With LDA (VWN), we obtain for HfSnSe3Te [P3m1] a N(E) within ~0.4 eV of E<sub>F</sub> of 0.173 states/eV per atom.
With DFT-LDA, we obtain for cobalt nickel silicide (CoNi<sub>2</sub>Si<sub>6</sub>) [P-3m1, No. 164] a N(E) within ~0.2 eV of E<sub>F</sub> of 0.187 states/eV per atom.
With vdW-DF-cx, we obtain for a (010)-oriented Mg<sub>2</sub>Be<sub>4</sub>P<sub>3</sub>N surface [Cm, No. 8] (5.3 Å film) an ionization potential of 4.81 eV.
With DFT (PBEsol), we obtain for a (100)-oriented Mg<sub>3</sub>SSe<sub>2</sub> surface [I-4m2, No. 119] (4.1 Å film) a surface energy γ of 0.46 J/m2.
Calculations on a sheet of SnSSe [P63mc] (2 layers) with PBE+D3(BJ) (remark: doubtful) yield an ionization potential of 6.35 eV.
Calculations on a (11-20)-oriented Ga<sub>2</sub>NP surface [P3m1, No. 156] (5.3 Å film) with vdW-DF2 yield a conduction band minimum below the vacuum level of 4.74 eV.
With DFT-LDA, we obtain for selenium disulfide (SeS<sub>2</sub>) [C2, No. 5] (remark: doubtful: it includes the strain energy of another functional's geometry) a ΔH<sub>mix</sub> from the P3121 end members Se and S of 20.73 meV per atom.
With r²SCAN+D3(BJ), we obtain for an atomically thin sheet of SiH [P-3m1, No. 164] (2 layers) (remark: doubtful) an average interlayer spacing of 4.963 angstrom.